Simulation summary

DFT-r2SCAN gives Fe3Ni3Al2 (space group #47) an unscreened plasma energy of the conduction electrons of 5.23 eV, a lowest principal unscreened plasma frequency of 4.87 eV, a lowest plasmon frequency of 16.82 eV, a plasmonic quality factor −ε_1/ε_2 at 633 nm of 0.10, a solar energy absorption of an opaque layer of 39 % and a visible light transmittance of a 10 nm film of 27 %.
DFT-r2SCAN predicts that Nb5MoMn4 (space group #123) has an atomic volume of 15 Å³/atom.
DFT-r2SCAN gives Pd7Ge (space group #225) a single-crystal elastic constant C11 of 210 GPa, a single-crystal elastic constant C12 of 169 GPa and a single-crystal elastic constant C44 of 62.9 GPa.
r2SCAN+rVV10 predicts that Np(PO4)F2 (space group #59) has a formation energy relative to the convex hull of 78 meV/atom, a cohesion energy of 5.65 eV/atom, a mass density of 4.57 g/cc and an E_form (SOC) of -2.967 eV/atom.
r2SCAN+rVV10 predicts that Eu(NH3)2(BH4)2 (space group #60) has a 4f-projected electron count per Eu site in the occupied bands of 7.0, an occupied Eu 4f band center relative to the valence band maximum of -0.14 eV, a 2p-projected electron count per B site in the occupied bands of 2.7 and an occupied B 2p band center relative to the valence band maximum of -5.86 eV.
DFT-r2SCAN gives Ca2Pd2Ga (space group Immm) a single-crystal elastic constant C44 of 19.9 GPa, a single-crystal elastic constant C55 of 22.4 GPa and a single-crystal elastic constant C66 of 40.0 GPa.
r2SCAN+rVV10 gives Au2Cl3 (space group #43) a shortest Au–Cl distance of 2.33 Å.
DFT-r2SCAN predicts that LiScPaS4 (space group #74) has a total magnetic moment per atom of 0.1 μ_B/atom.
DFT-r2SCAN predicts that Ba2MgAg3In4 (space group P-4m2) has a 5p-projected electron count per In site in the occupied bands of 2.7 and a centroid of the occupied In 5p PDOS (E_F = 0) of -1.86 eV.
DFT-r2SCAN predicts that LaFe6Si6 (space group P6/mmm) has a mean imaginary part of the interband dielectric function from 800 to 2500 nm of 36.
DFT-r2SCAN predicts that TiPtSi (space group #62) has a titanium 3d density of states at the Fermi energy per eV per titanium atom of 0.31, a platinum 5d density of states at the Fermi energy per eV per platinum atom of 0.066 and a silicon 3p density of states at the Fermi energy per eV per silicon atom of 0.038.
r2SCAN+U predicts that Dy2Cu(SO4)2(TeO3)2 (space group P-1) has a principal EFG component V_zz at the Cu site of -18.5 ×10²¹ V/m², a η_Q(Cu) of 0.42, a size of the Cu NMR quadrupolar coupling C_Q of 98.7 MHz, a highest ν_NQR(Cu) of 50.7 MHz, a principal EFG component V_zz at the Te site of -49.4 ×10²¹ V/m² and a η_Q(Te) of 0.19.
DFT-r2SCAN gives Sc4In5Al2 (space group P2/m) a principal EFG component V_zz at the Al site of -0.98 ×10²¹ V/m², a η_Q(Al) of 0.87, a size of the Al NMR quadrupolar coupling C_Q of 3.49 MHz and a highest ν_NQR(Al) of 0.943 MHz.
DFT-r2SCAN predicts that CaZn2Ge2 (space group #12) has a principal EFG component V_zz at the Ca site of 0.70 ×10²¹ V/m², a η_Q(Ca) of 0.52, a size of the Ca NMR quadrupolar coupling C_Q of 0.694 MHz, a highest ν_NQR(Ca) of 0.145 MHz, a principal EFG component V_zz at the Zn site of 1.64 ×10²¹ V/m² and a η_Q(Zn) of 0.37.
DFT-r2SCAN gives Ag2AlSbS4 (space group #1) a B_0 of 44 GPa.
r2SCAN+U gives Tl2AcPu3O12 (space group C2/m) a 6s-projected electron count per Tl site in the occupied bands of 1.8, an occupied Tl 6s band center relative to the valence band maximum of -2.98 eV, a 6p-projected electron count per Tl site in the occupied bands of 0.4, an occupied Tl 6p band center relative to the valence band maximum of -2.89 eV, a 6d-projected electron count per Ac site in the occupied bands of 0.9 and an occupied Ac 6d band center relative to the valence band maximum of -3.03 eV.